First-principles data

Q: What does r²SCAN+rVV10 give for HfNbPtS₆ (space group P3m1, trigonal)?
A: The DOS near E_F (about ±0.4 eV) is 0.233 states/eV per atom.

Task: estimate the hybrid DFT (HSE06) result for TaPd₂Au (space group Fmmm, orthorhombic).
Answer: DOS near E_F (about ±0.4 eV) 0.468 states/eV per atom, modulus of rigidity (Hill average) 75.62 GPa, E_VRH 203.8 GPa, Poisson's ratio (Voigt–Reuss–Hill average) 0.347, longitudinal sound speed in the polycrystalline material 4.552 km s⁻¹ and speed of sound (shear waves, polycrystal) 2.202 km s⁻¹

Q: What does HISS give for Hf₁₀PtSb₅ (space group C2, monoclinic)?
A: The DOS near E_F (about ±0.4 eV) is 0.441 states/eV per atom.

Q: What does DFT (PBEsol) give for B incorporated on the C sublattice (site 2 of 3) in Mo₄C₃Si (space group Pmm2, orthorhombic) (8.33% B doping)?
A: The DOS near E_F (about ±0.4 eV) is 0.403 states/eV per atom.

Task: estimate the TPSS result for Cl incorporated on the B sublattice in Mo₃B₂ (space group P4/mbm, tetragonal) (1 of 12 replaced).
Answer: DOS near E_F (about ±0.4 eV) 0.574 states/eV per atom

Q: What does r²SCAN+rVV10 give for Pt substituting for Ir in IrRhNi2 (space group I-4m2) (1 in 9)?
A: The DOS near E_F (about ±0.4 eV) is 1.293 states/eV per atom.

Task: estimate the r²SCAN+rVV10 result for TiNi5Si (space group P4/mmm).
Answer: DOS near E_F (about ±0.4 eV) 0.337 states/eV per atom

Q: What does TM give for ZrAu₂Al (space group Fm3̄m, cubic)?
A: The DOS near E_F (about ±0.4 eV) is 0.361 states/eV per atom.

Q: What does DFT (PBEsol) give for a neutral Ag monovacancy (site 1 of 2) in Au₄Ag₃Al (space group P4/mmm, tetragonal) (32-atom simulation cell)?
A: The DOS near E_F (about ±0.4 eV) is 0.284 states/eV per atom.

Q: What does AM05 give for Ti3Pd4Al (space group Pmma)?
A: The DOS near E_F (about ±0.4 eV) is 1.081 states/eV per atom, the spin polarization near the Fermi level is 1.46 % and the largest local spin magnetic moment μ_spin is 0.176 μB.

Task: estimate the DFT (PBEsol) result for Ag incorporated on the Nb sublattice in beta-Nb₂C (1 of 18 replaced).
Answer: DOS near E_F (about ±0.4 eV) 0.498 states/eV per atom

Q: What does hybrid DFT (HSE06) give for a neutral Au antisite on the Ag site in AuAg (space group P3̄m1, trigonal) (36-atom simulation cell) (remark: doubtful)?
A: The DOS near E_F (about ±0.4 eV) is 0.294 states/eV per atom.

Task: estimate the DFT (r2SCAN) result for Ni substituting for Co in Mn7Co (space group Fm-3m) (1 in 4) (remark: doubtful: the cells may be in different spin or electronic states, so their differences needn't come from the stated change).
Answer: DOS near E_F (about ±0.4 eV) 1.190 states/eV per atom, spin polarization near the Fermi level 5.92 % and total magnetic moment per cell 15.64 μB

Task: estimate the DFT (r2SCAN) result for Ge incorporated on the As sublattice (site 3 of 4) in In₃Al₃N₂As₄ (space group P3m1, trigonal) (1 of 12 replaced).
Answer: DOS near E_F (about ±0.4 eV) 0.117 states/eV per atom

Q: What does r²SCAN+SOC give for a neutral W vacancy in WSi5C6 (space group Pmm2) (48-atom cell)?
A: The DOS near E_F (about ±0.4 eV) is 0.173 states/eV per atom.

Q: What does BEEF-vdW give for a neutral W vacancy (site 1 of 2) in W3MoSi8 (space group P4/mmm) (48-atom cell)?
A: The DOS near E_F (about ±0.4 eV) is 0.170 states/eV per atom.

Q: What does DFT (LDA) give for Sn incorporated on the S sublattice in 2H-TaS₂ (2.78% Sn doping) (remark: doubtful: the cells may differ in a second way, such as a distortion that only some of them made, so their differences needn't come from the stated change)?
A: The DOS near E_F (about ±0.4 eV) is 0.496 states/eV per atom.

Q: What does HSE12 give for Se incorporated on the As sublattice in Ag₂ZnAsS₄ (space group I4̄, tetragonal) (1 of 4 replaced) (remark: doubtful: the cells may differ in a second way, such as a distortion that only some of them made, so their differences needn't come from the stated change)?
A: The DOS near E_F (about ±0.4 eV) is 0.138 states/eV per atom.

Q: What does DFT (PBEsol) give for Ti₂Ni₂Ga (space group P4/mbm, tetragonal)?
A: The DOS near E_F (about ±0.4 eV) is 0.656 states/eV per atom.

Task: estimate the DFT (PBEsol) result for Pt incorporated on the Ni sublattice (site 1 of 4) in Mn₃Fe₃Co₂Ni₄ (space group P4mm, tetragonal) (12.5% Pt doping).
Answer: DOS near E_F (about ±0.4 eV) 1.197 states/eV per atom, spin polarization near the Fermi level 13.86 %, total magnetic moment per cell 24.04 μB and largest local spin magnetic moment μ_spin 2.523 μB

Q: What does DFT (r2SCAN) give for Br substituting for O (site 1 of 3) in Ba2YFe3O8 (space group P4/mmm) (12.5% Br) (remark: not the ground state)?
A: The DOS near E_F (about ±0.4 eV) is 0.128 states/eV per atom, the spin polarization near the Fermi level is -71.47 %, the total magnetic moment per cell is 13.98 μB and the largest local spin magnetic moment μ_spin is 3.835 μB.

When Fe5Ge3 (B8_2, P63/mmc) is measured, the ordered moment is 2.4 μB (for Fe, 0 K, 2c site).
Q: What does r²SCAN+rVV10 give for Fe₅Ge₃ (space group P6₃/mcm, hexagonal)?
A: The DOS near E_F (about ±0.4 eV) is 0.676 states/eV per atom, the spin polarization near the Fermi level is -51.55 % and the largest local spin magnetic moment μ_spin is 2.846 μB.

Q: What does DFT (PBEsol) give for vanadium incorporated on the Nb sublattice in Nb₂NiSi₂ (space group Immm, orthorhombic) (25% V doping)?
A: The DOS near E_F (about ±0.4 eV) is 0.417 states/eV per atom.

Task: estimate the DFT (PBEsol) result for SrVCoP₂ (space group I4̄m2, tetragonal).
Answer: DOS near E_F (about ±0.4 eV) 0.858 states/eV per atom, spin polarization near the Fermi level 7.46 % and largest local spin magnetic moment μ_spin 0.391 μB

Q: What does BEEF-vdW give for NiAg4Al5 (space group Pm)?
A: The DOS near E_F (about ±0.4 eV) is 0.305 states/eV per atom.

Q: What does r²SCAN+D3(BJ)-ATM+SOC give for Ru₂PtGa₃ (space group P4/mmm, tetragonal)?
A: The DOS near E_F (about ±0.4 eV) is 0.442 states/eV per atom.

Task: estimate the DFT (r2SCAN) result for neutral B at an interstitial site in Sr₄TaTi₃O₁₂ (space group Im3̄m, cubic) (40-atom simulation cell).
Answer: DOS near E_F (about ±0.4 eV) 0.230 states/eV per atom

Q: What does hybrid DFT (HSE06) give for a neutral Co vacancy in Cr2CoB2 (space group P4/mbm) (40-atom cell)?
A: The DOS near E_F (about ±0.4 eV) is 0.180 states/eV per atom, the spin polarization near the Fermi level is 16.29 %, the total magnetic moment per cell is 37.96 μB and the largest local spin magnetic moment μ_spin is 1.962 μB.

Q: What does DFT (r2SCAN) give for a neutral N monovacancy (site 5 of 5) in Nb₆WC₂N₅ (space group P1, triclinic) (28-atom simulation cell)?
A: The DOS near E_F (about ±0.4 eV) is 0.266 states/eV per atom.

Q: What does DFT (PBEsol) give for a neutral Ti interstitial in Ti2N (space group P-3m1) (27-atom cell)?
A: The DOS near E_F (about ±0.4 eV) is 0.788 states/eV per atom.

Q: What does N12 give for Ag3BiSe4 (space group P-43m)?
A: The DOS near E_F (about ±0.4 eV) is 0.641 states/eV per atom.

Q: What does SOGGA11 give for Sr₅Au₂Ag (space group Fmmm, orthorhombic)?
A: The DOS near E_F (about ±0.4 eV) is 0.707 states/eV per atom.